{"compound": "uncovered (111) face of copper", "system": "C atom (bonded to O and 2 C, and to Cu of the surface; C-O 1.44 Å, C-C 1.47 to 1.52 Å, C-surface Cu 2.05 Å) of intact adsorbed hexafluoroacetylacetone (enol), θ = 1.14 nm⁻²", "method": "r²SCAN on r²SCAN+rVV10 geometries", "ground-state partial charge on C from Bader analysis [e]": 0.38, "final-state Bader charge of C, including the core-hole charge [e]": -0.52, "core-hole-induced increase in the adsorbate's Bader electron count (overestimates CT)": 0.75}